Computed values

Crystal; Symmetry; System; Functional; Remark; Result
Mo2S3Se; P-3m1; P-3m1 order with 5% unlike pairs; PBE; doubtful: it includes the strain energy of another functional's geometry; energy relative to the P3m1 order 0.844 meV/atom
Pb2HfRuO6; P4/mmm, No. 123; -; PBEsol; -; formation energy -1.81 eV/atom
AgCu3Ni2Sn2; Amm2; at 16 GPa; PBE; -; "longest distance from Cu to its first shell of neighbours 2.806 Å; change in volume -9.860 %"
ordered In0.25Al0.75As; Cm, No. 8; under uniaxial strain of -2% in the [001] direction; PBEsol; -; volume 23.9 Å³/atom